Calculated properties

rock-salt tin arsenide in Fm3̄m | PBEsol + Boltzmann transport with electron-phonon scattering (remark: the same calculation in r2SCAN missed its lab check; the phonons aren't converged) | phonon-limited resistivity at 295 K: 7.46 μΩ cm | electron mean free path at 295 K, as ρλ over the phonon-limited resistivity: 12.5 nm
Gd-doped wurtzite Ga₀.₇₅Sc₀.₂₅N with Gd on 4.17% of cation sites, stress-free, one quasi-random Ga34Sc12Gd2N48 cell, single domain | DFT-LDA (remark: the same calculation in r2SCAN+rVV10 missed its lab check) | piezoelectric constant d33: 12.1 pm/V | piezoelectric constant d31: -4.8 pm/V | piezoelectric constant d15: -4.1 pm/V | piezoelectric constant d33,f of a clamped film (along c): 7.19 pm/V
the reaction cyclo[CH(SiH)CHCHCHCH]* → cyclo[CH(Si)CHCHCHCH]* + H* on Ni/Si-terminated NiSi(111) | harmonic transition-state theory on r2SCAN+rVV10//rev-vdW-DF2 (remark: the same calculation in rev-vdW-DF2 missed its lab check on barriers; the saddle is mainly another motion than the bond's breaking) | log10 of the forward rate constant in s⁻¹ (200 °C): 8.0 | log10 of the forward rate constant in s⁻¹ (300 °C): 9.1 | log10 of the forward rate constant in s⁻¹ (400 °C): 9.8 | log10 of the backward rate constant in s⁻¹ (300 °C, per site at unit coverages): 1.7
a-InZnO (In:Zn = 1:2), Zn atom (bonded to 4 O; 3.10 Å from the defect) at interstitial H (charge -1; as H on metal; nearest metals Zn at 1.6 Å, Zn at 1.8 Å, Zn at 2.3 Å, Zn at 3.1 Å and In at 3.3 Å) | HSE06 on r2SCAN geometries (remark: such values missed their lab check; a learned potential made the glass; usually not the lowest form at this charge; includes a lasting rearrangement of the glass) | quadrupole coupling C_Q of ⁶⁷Zn: 30.1 MHz
amorphous In-Zn oxide (In:Zn = 1:3), In atom (bonded to 6 O; to 5 O without the defect; 2.62 Å from the defect) at interstitial H (charge -1; as a hydroxyl; nearest metals Zn at 2.2 Å, Zn at 2.3 Å, In at 2.5 Å, In at 2.6 Å and In at 2.6 Å) | LAK on r2SCAN geometries (remark: such values missed their lab check, which had only other elements; a learned potential made the glass; it may ionize in a larger cell; metals trap two of the electrons, and in HSE06 such forms are almost never as stable as charge +1; includes a lasting rearrangement of the glass) | quadrupole coupling C_Q of ¹¹⁵In: 149 MHz
[Cd(SO₄)(H₂O)₅] in water, octahedral, singlet, ligand bound by 1 sulfuryl O; ligand, in any protonation state: sulfate | B3LYP-D4/C-PCM with no outer waters | bond length from Cd to the ligand's sulfuryl O: 2.282 Å | shortest bond length from Cd to water: 2.343 Å | longest bond length from Cd to water: 2.353 Å
Al on Hf's site in a stack of monoclinic HfO2(010) between TiN(001) electrodes with 7.5 more O per nm², 10.8 Å from the electrode's outer plane at interface 2, in the monoclinic HfO2, at a site bonded to 7 O, 9.4×10¹³ per cm² | HSE06 hybrid DFT (remark: one site in one model; far spins add noise; a hybrid's energy for a metal is a doubtful reference; not checked against measurements) | formation energy at the electrode's Fermi level (against fcc Al and hcp Hf): 2.89 eV
SnBr₃⁻ + I dissociation channel of electron attachment to an isolated SnBr₃I molecule | B2GP-PLYP-D3(BJ)//ωB97X-D3(BJ) (remark: not checked against measurements) | thermochemical threshold energy at 0 K: -1.66 eV
amorphous In-Ga oxide (In:Ga = 1:2), O atom (bonded to 2 In and 1 Ga; to 2 In and 2 Ga without the defect; 2.31 Å from the defect) at an O vacancy holding two H (charge +2; as one H on metal and a hydroxyl; the missing O was bonded to 1 In and 2 Ga; nearest metals Ga at 1.8 Å, In at 2.1 Å, Ga at 2.2 Å, In at 3.3 Å and Ga at 3.6 Å) | HSE06 on r2SCAN geometries (remark: such values missed their lab check; a learned potential made the glass; the structure isn't a minimum in HSE06) | quadrupole coupling C_Q of ¹⁷O: 5.37 MHz
non-crystalline InGaZnO₄, Ga atom (bonded to 4 O at 1.83 to 1.86 Å) (the higher in coupling of 2 such), defect-free, quenched sample 8 | LAK on r2SCAN geometries (remark: such values missed their lab check; a learned potential made the glass) | quadrupole coupling C_Q of ⁷¹Ga: 14.7 MHz
gaseous CuCp(thf), name: (cyclopentadienyl)(tetrahydrofuran)copper | r2SCAN-D4//ωB97X-D3(BJ) (remark: not checked against measurements; the ion is at best metastable; a dipole-bound anion wouldn't show in this basis) | adiabatic electron affinity (the anion is in loosely held pieces): 0.06 eV
interstitial H near the interface of amorphous HfO2 on amorphous In3GaZn2O8, 3.0 Å into the amorphous In3GaZn2O8 from interface 1, bonded to 1 O at charge +1, bonded to 1 Ga + 1 In at charge -1 | HSE06 hybrid DFT (remark: one site in one model; one charge is only metastable; this method missed its lab check; includes rebonding) | mass-weighted displacement ΔQ between the charge states (+1/0): 5.5 amu^½ Å